Within PET-OMAD-S (machine-learned potential), Mo5W (space group P2/m, no. 10) is found to have a heat of formation of 0.00 eV/atom.
Within PET-OMAD-S (machine-learned potential), AlTi3N4 (space group P3m1, no. 156) is found to have a heat of formation of -1.48 eV/atom.
Within WC, Pd2Pt2GeSi3 (space group Pm, no. 6) (remark: doubtful: it includes the strain energy of another functional's geometry) is found to have a heat of formation of -0.62 eV/atom.
Within SevenNet-l3i5 (machine-learned potential), ZrHfYLiO6 (space group I-4, no. 82) is found to have a heat of formation of -3.11 eV/atom.
Within r2SCAN+rVV10, NbZrSr2O6 (space group P4/mmm, no. 123) is found to have a heat of formation of -3.36 eV/atom.
Within MACE-MPA-0 (machine-learned potential), Ni4Pd4Ge3Si5 (space group Pm, no. 6) is found to have a heat of formation of -0.45 eV/atom.
Al5AgS8 (space group F-43m, no. 216) was studied in DFT-PBE, where its heat of formation equals -0.96 eV/atom.
NbTaC2 (space group Cm, no. 8) was studied in DFT-PBE, where its heat of formation equals -0.64 eV/atom.
MoHfN2 (space group P4/mmm, no. 123) was studied in DFT-PBEsol, where its heat of formation equals -1.14 eV/atom.
Pb3P2O8 (space group C2, no. 5) was studied in DFT-PBEsol, where its heat of formation equals -1.96 eV/atom. In the lab, Pb3P2O8 (C2/c) shows a formation enthalpy of -620.3 kcal/mol, or -2.069 eV/atom (single crystal, 298 K).
Within PET-OMat-S (machine-learned potential), PbGe4SiN8 (space group C2/m, no. 12) is found to have a heat of formation of 0.15 eV/atom.
Within DFT-PBEsol, PbHgSSe (space group P3m1, no. 156) is found to have a heat of formation of -0.25 eV/atom.
Within PET-OMAD-S (machine-learned potential), Ga3As2Sb (space group Cm, no. 8) is found to have a heat of formation of -0.23 eV/atom.
NiIrSi (space group Amm2, no. 38) was studied in RPBE, where its heat of formation equals -0.45 eV/atom.
Ge3C5 (space group P-43m, no. 215) was studied in DFT-r2SCAN, where its heat of formation equals 0.65 eV/atom.
SrAl2HfO6 (space group R32) was studied in DFT (LDA) (remark: doubtful: it includes the strain energy of another functional's geometry), where its heat of formation equals -3.40 eV/atom.